Simulation summary

GGA-PBEsol gives Au3Ta (Pm-3m, no. 221) a volume of 17 Å³/atom.
r2SCAN+D3(BJ) predicts that SiH8 (I-4m2, no. 119) (at 1 GPa) (remark: without LO-TO splitting) has a highest zone-center phonon of 4375 cm-1.